Computed values

aqueous reaction Si(OH)₂F-OH + H₃O⁺ (acid hydrolysis of the Si-O bond), 3 further explicit waters, etchant at 1 mol/L, associative path by ωB97M-V/SMD//B3LYP-D4 (remark: this method missed its lab check; probably too high, as the hydronium must stay beside the bond) → Gibbs energy barrier at 25 °C (largest rise from the reactants or any minimum reached first) 62.3 kJ/mol, log10 of the Eyring rate per bond in s⁻¹ (25 °C, 1 mol/L of etchant) 1.9, log10 of the second-order Eyring rate constant per bond in L mol⁻¹ s⁻¹ (25 °C, dilute limit) 1.9
wet-chemical Si-H bond oxidation by aqueous H₂SO₅ in a SiH₂(SiH₃)-H cluster representing silicon, 3 further explicit waters, etchant at 1 mol/L, its parts already together, one-step oxidation by r2SCAN-D4/SMD//B3LYP-D4 (remark: this method missed its lab check; B3LYP-D4 and ωB97M-V disagree, so the saddle may be misplaced) → Gibbs energy barrier at 25 °C (largest rise from the reactants or any minimum reached first) 77.5 kJ/mol, log10 of the Eyring rate per bond in s⁻¹ (25 °C, 1 mol/L of preassociated etchant) -0.8
oxidative attack of H₂O₂ on the Ge–Si bond of the GeH₂F–SiH₃ cluster model of SiGe in water, 3 further explicit waters, etchant at 1 mol/L, an alternative to the lowest path found, multistep oxidation by PBE0-D3(BJ)/SMD//B3LYP-D4 (remark: this method missed its lab check; ωB97M-V's barriers for Ge and SiGe are far above those from measured etch rates) → Gibbs energy barrier at 25 °C (largest rise from the reactants or any minimum reached first) 109.7 kJ/mol
Ge–O scission by OH⁻(aq) in the Ge(OH)F₂-OSiH₃ cluster representing the oxide of SiGe, 3 further explicit waters, etchant at 1 mol/L, an alternative to the lowest path found, associative path by r2SCAN-D4/SMD//B3LYP-D4 (remark: this method missed its lab check) → Gibbs energy barrier at 25 °C (largest rise from the reactants or any minimum reached first) 41.8 kJ/mol
reaction of H₃O⁺(aq) with the ZrO₂ model cluster Zr(OH)₃-OZr(OH)₃ that hydrolyzes the Zr–O bond, no further explicit waters, etchant at 1 mol/L, hydrolysis by r2SCAN-D4/SMD//B3LYP-D4 (remark: this method missed its lab check; the metal has fewer neighbors than in many solids, so may react far more easily than its film; the metal may hold too few waters; with so few waters the barrier may be far off; ωB97M-V's barriers on metals are below measured ones; forms with a further bridge, which can be much lower, were left out) → Gibbs energy barrier at 25 °C (largest rise from the reactants or any minimum reached first) 58.4 kJ/mol, log10 of the Eyring rate per bond in s⁻¹ (25 °C, 1 mol/L of etchant) 2.6
H₃PO₄-mediated aqueous cleavage of the Hf-O bond, doped/mixed HfO₂ cluster model Hf(OH)₃-OZr(OH)₃, 3 further explicit waters, etchant at 1 mol/L, a path on which the metal first binds the new group by LC-ωPBE-D3(BJ)/SMD//B3LYP-D4 (remark: this method missed its lab check; the metal has fewer neighbors than in many solids, so may react far more easily than its film; the metal may hold too few waters; ωB97M-V's barriers on metals are below measured ones; forms with a further bridge, which can be much lower, were left out) → Gibbs energy barrier at 25 °C (largest rise from the reactants or any minimum reached first, even off the path) 61.0 kJ/mol, log10 of the Eyring rate per bond in s⁻¹ (25 °C, 1 mol/L of etchant) 2.1
the aqueous cleavage of the Zn-O bond of Zn(OH)(H2O)2-OZn(OH)(H2O)2 (a cluster model of an oxide of In, Ga, Zn or Sn, such as IGZO or ITO) by H3PO4, 3 further explicit waters, etchant at 1 mol/L, a path on which the metal first binds the new group by PBE0-D3(BJ)/SMD//B3LYP-D4 (remark: this method missed its lab check; the metal has fewer neighbors than in many solids, so may react far more easily than its film; the metal may hold too few waters; ωB97M-V's barriers on metals are below measured ones; forms with a further bridge, which can be much lower, were left out) → Gibbs energy barrier at 25 °C (largest rise from the reactants or any minimum reached first) 29.7 kJ/mol, log10 of the Eyring rate per bond in s⁻¹ (25 °C, 1 mol/L of etchant) 7.6
the aqueous cleavage of the Si-O bond of Si(OSiH3)(OH)2-OSiH3 (a cluster model of SiO2) by F⁻, 2 further explicit waters, etchant at 1 mol/L, associative path by r2SCAN-D4/SMD//B3LYP-D4 (remark: this method missed its lab check) → Gibbs energy barrier at 25 °C (largest rise from the reactants or any minimum reached first) 44.2 kJ/mol, log10 of the Eyring rate per bond in s⁻¹ (25 °C, 1 mol/L of etchant) 5.1
the aqueous cleavage of the Si-O bond of Si(OH)F2-OSiH3 (a cluster model of SiO2) by H3PO4, 2 further explicit waters, etchant at 1 mol/L, associative path by r2SCAN-D4/SMD//B3LYP-D4 (remark: this method missed its lab check) → Gibbs energy barrier at 25 °C (largest rise from the reactants or any minimum reached first) 41.9 kJ/mol, log10 of the Eyring rate per bond in s⁻¹ (25 °C, 1 mol/L of etchant) 5.4
oxidation of the Ge–Si bond in SiGe (modeled by the cluster Ge(SiH₃)₃-SiH₃) by H₂O₂ combined with HCl in aqueous solution, 3 further explicit waters, etchant at 1 mol/L, its parts already together, one-step oxidation by PBE0-D3(BJ)/SMD//B3LYP-D4 (remark: this method missed its lab check; ωB97M-V's barriers for Ge and SiGe are far above those from measured etch rates) → Gibbs energy barrier at 25 °C (largest rise from the reactants or any minimum reached first) 121.1 kJ/mol, log10 of the Eyring rate per bond in s⁻¹ (25 °C, 1 mol/L of preassociated etchant) -8.4
H₃PO₄/H₃O⁺-driven Si-O bond-breaking step of Si(OH)₂-O within the strained SiO₂ model ring Si(OH)₂O(SiH₂O), in water, 3 further explicit waters, etchant at 1 mol/L, its parts already together, associative path by ωB97M-V/SMD//B3LYP-D4 (remark: this method missed its lab check) → Gibbs energy barrier at 25 °C (largest rise from the reactants or any minimum reached first) 33.1 kJ/mol, log10 of the Eyring rate per bond in s⁻¹ (25 °C, 1 mol/L of preassociated etchant) 7.0
Si–N bond cleavage in Si(CH₃)(OH)₂-NHSiH₃ (a cluster model of SiCN) by H₂PO₄⁻ in aqueous solution, 3 further explicit waters, etchant at 1 mol/L, associative path by LC-ωPBE-D3(BJ)/SMD//B3LYP-D4 (remark: this method missed its lab check; ωB97M-V's Si-N barriers are far below those from measured etch rates) → Gibbs energy barrier at 25 °C (largest rise from the reactants or any minimum reached first) 65.3 kJ/mol, log10 of the Eyring rate per bond in s⁻¹ (25 °C, 1 mol/L of etchant) 1.4